Crystal & Space group & Case & Theory & Calculated electronic band gap [eV] & expt. \\
\hline
Sc2O2Se & I4/mmm & at 15 GPa & PBEsol & 1.28 & - \\
Nb5C2N3 & R-3m & +2.4% biaxial strain in the (0001) plane, other dimensions held & PBE & 0.00 & - \\
InAlN2 & Cm & - & PBEsol & 1.18 & Al0.5In0.5N (alloy, wurtzite, P63mc): optical gap = 2.56 eV (film, sputtered on sapphire, degenerate n-type 10^20-10^21 cm-3, Burstein-Moss shifted) \\
B2NP & P-6m2 & - & HSE06 & 0.77 & - \\
monoclinic Co$_{4}$GeSi$_{3}$ & P2$_{1}$ & - & PBE & 0.00 & - \\
rhombohedral Ag$_{2}$TaNbO$_{6}$ & R$\bar{3}$ & - & HSE06@PBE & 3.52 & - \\
Ti$_{2}$STe$_{2}$Se & - & 2D form, -0.5% biaxial strain in its plane & HSE03 & 0.00 & - \\
3R-LaCuO$_{2}$ & - & -0.75% biaxial strain in the (0001) plane & HSE06+D3(BJ) & 3.98 & - \\